First-principles data

We ran r²SCAN on Pd17La2Sr5 (P3m1) and found that its enthalpy of formation is -0.68 eV per atom.
In experiments on AlN (hexagonal, P63mc), the formation enthalpy is -318 kJ/mol (298 K). When AlN (aluminum nitride) (Pm-3n) is calculated with r²SCAN, the enthalpy of formation is -1.50 eV per atom.
When ZnO (zincite, P63mc) is measured, the formation enthalpy is -348 kJ/mol, or -1.803 eV/atom (298 K). We ran HSE06 on body-centered tetragonal zinc oxide and found that its enthalpy of formation is -1.52 eV per atom.
When Ca2MgFeC4O12 (P-1) is calculated with r2SCAN+U, the enthalpy of formation is -2.24 eV per atom.
When Pt6YLaK (P-3m1) is calculated with r²SCAN, the enthalpy of formation is -0.92 eV per atom.
When SrBa2Ge2Si2Se (Ima2) is calculated with r2SCAN+rVV10, the enthalpy of formation is -1.00 eV per atom.
We ran r²SCAN on BaPt12 (I4/mmm) and found that its enthalpy of formation is -0.14 eV per atom.
We ran HSE06+D3 on ScClF2 (C2/m) and found that its enthalpy of formation is -3.55 eV per atom.
When MgRb2Cl4 (I4/mmm) is calculated with HSE06, the enthalpy of formation is -2.08 eV per atom.
When ordered Ge0.125Si0.875 (R3m) is calculated with r²SCAN, the enthalpy of formation is 0.01 eV per atom.
We ran r2SCAN+D4 on TiMo3Te8 (P-3m1) and found that its enthalpy of formation is -0.40 eV per atom.
We ran r2SCAN+rVV10 on RbKNa2Bi2Si2O7(CO3)2 (P1) and found that its enthalpy of formation is -2.08 eV per atom.
We ran r2SCAN+rVV10 on Ac2YCsSb2Te2 (R-3m) and found that its enthalpy of formation is -1.58 eV per atom.
We ran r²SCAN on MgGa2SiB4O12 (R-3) and found that its enthalpy of formation is -2.50 eV per atom.
We ran r²SCAN on Mo2Li2Se3 (P-1) and found that its enthalpy of formation is -0.92 eV per atom.
We ran r2SCAN+rVV10 on ScSbSe3 (Fddd) and found that its enthalpy of formation is -1.09 eV per atom.